Computed values

* Ca2SnSe2S in Imm2, +0.75% biaxial strain in the (001) plane: DFT-PBEsol (remark: doubtful) static ε_r 43
* SiO2 in Ibam, -1.2% uniaxial strain along [100]: DFT-r2SCAN static ε_r 4 [experiment: unstrained SiO2 (amorphous): static permittivity = 3.78 (298 K)]
* NaInSe2 in C2: DFT-PBEsol (remark: doubtful) static ε_r 13
* Be2MgSe3 in Cc: DFT-PBEsol static ε_r 8
* CdNa2SiSe4 in I-4: r2SCAN+D3(BJ) static ε_r 9
* Al4PAs2Sb in I-4: DFT-PBEsol (remark: doubtful) static ε_r 12
* Al3InP2As2 in R3m, biaxially strained by -1% in the (0001) plane: DFT-PBEsol static ε_r 12
* Na2HgSnSeS3 in P1: DFT-r2SCAN static ε_r 10